Computed values

We ran Ziman's formula (on r²SCAN's electron-phonon coupling, with PBEsol's spin-orbit correction) on Zr6ZnBi2 (P-62m) and found that its phonon-limited TCR at 300 K is 0.357 % per K.
When Ca$_{2}$ScPt$_{7}$P$_{3}$ (I$\bar{4}$m2, #119) is calculated with Ziman's formula (on r²SCAN's electron-phonon coupling, with PBEsol's spin-orbit correction), the phonon-limited TCR at 300 K is 0.367 % per K.
When Sc$_{3}$Te$_{2}$Se$_{2}$ (C2/m, #12) (spin-orbit: if heavy) is calculated with Ziman's formula (on r²SCAN's electron-phonon coupling, with PBEsol's spin-orbit correction), the phonon-limited TCR at 300 K is 0.369 % per K.
When HfZrIr$_{2}$ (Cmcm, #63) is calculated with Ziman's formula (on r²SCAN's electron-phonon coupling, with PBEsol's spin-orbit correction), the phonon-limited TCR at 300 K is 0.352 % per K.
We ran Ziman's formula (on r²SCAN's electron-phonon coupling, with PBEsol's spin-orbit correction) on Zr5CSb3 (P63/mcm) and found that its phonon-limited TCR at 300 K is 0.377 % per K.
When HfZrC (C2/m, #12) is calculated with Ziman's formula (on r²SCAN's electron-phonon coupling, with PBEsol's spin-orbit correction), the phonon-limited TCR at 300 K is 0.399 % per K.
We ran Ziman's formula (on r²SCAN's electron-phonon coupling, with PBEsol's spin-orbit correction) on HfZr$_{2}$C$_{2}$ (C2/c, #15) and found that its phonon-limited TCR at 300 K is 0.442 % per K.
We ran Ziman's formula (on r²SCAN's electron-phonon coupling, with PBEsol's spin-orbit correction) on Zr5As2Te4 (R-3m) and found that its phonon-limited TCR at 300 K is 0.358 % per K.
When Hf4AlP (I422) is calculated with Ziman's formula (on r²SCAN's electron-phonon coupling, with PBEsol's spin-orbit correction), the phonon-limited TCR at 300 K is 0.360 % per K.
We ran Ziman's formula (on r²SCAN's electron-phonon coupling, with PBEsol's spin-orbit correction) on Th$_{3}$Si$_{2}$ (P4/mbm, #127) and found that its phonon-limited TCR at 300 K is 0.351 % per K.
We ran Ziman's formula (on r²SCAN's electron-phonon coupling, with PBEsol's spin-orbit correction) on Sc4GeTe3 (Pm-3m) (spin-orbit: if heavy) and found that its phonon-limited TCR at 300 K is 0.359 % per K.
We ran Ziman's formula (on r²SCAN's electron-phonon coupling, with PBEsol's spin-orbit correction) on CaY$_{3}$Pt$_{2}$ (Pmc2$_{1}$, #26) and found that its phonon-limited TCR at 300 K is 0.344 % per K.
We ran Ziman's formula (on r²SCAN's electron-phonon coupling, with PBEsol's spin-orbit correction) on LuBeGe (P-6m2) and found that its phonon-limited TCR at 300 K is 0.397 % per K.
We ran Ziman's formula (on r²SCAN's electron-phonon coupling, with PBEsol's spin-orbit correction) on TaNb$_{12}$In$_{3}$ (Pmmm, #47) and found that its phonon-limited TCR at 300 K is 0.353 % per K.
We ran Ziman's formula (on r²SCAN's electron-phonon coupling, with PBEsol's spin-orbit correction) on Y$_{4}$SnN$_{3}$ (P6$_{3}$/mmc, #194) and found that its phonon-limited TCR at 300 K is 0.370 % per K.
When Mg$_{3}$TaIr$_{4}$ (P4/mmm, #123) is calculated with Ziman's formula (on r²SCAN's electron-phonon coupling, with PBEsol's spin-orbit correction), the phonon-limited TCR at 300 K is 0.360 % per K.